| compound | symmetry | case | functional | result |
|---|---|---|---|---|
| BiScS2 | C2/c | - | r²SCAN+rVV10 | density 5.41 g/cm³; energy above competing phases 41 meV/atom; cohesive energy 4.65 eV/atom; states at Fermi level 0.13 per eV per atom |
| lutetium rhodium oxide Lu3RhO6 | P2_1/c | - | hybrid DFT (HSE06) | calculated band gap 3.7 eV |
| ThVO4 | Cmc21 | (010) surface | DFT (r2SCAN) | surface energy 0.7 J/m2 |
| LiCaCu3Ru3O12 | R-3 | - | r²SCAN+U | formation energy -1.4 eV/atom |
| GaIr3MnTa2Ge2 | P3m1 | - | DFT (r2SCAN) | largest atomic moment 3.63 μB; magnetisation 0.00 T; size of the spin polarisation at Fermi level 0.00 %; lead of parallel spins over the best other order -159 meV per magnetic atom |
| MgTi3N | Pm-3m | - | DFT (r2SCAN) | net magnetic moment 0.0 μB/atom |
| La4AsO2 | P3m1 | - | r²SCAN+rVV10 | density 5.68 g/cm³; energy above competing phases 124 meV/atom; cohesive energy 5.86 eV/atom; states at Fermi level 0.17 per eV per atom |
| indium boride In6B | P-1 | - | DFT (r2SCAN) | volume 24 Å³/atom |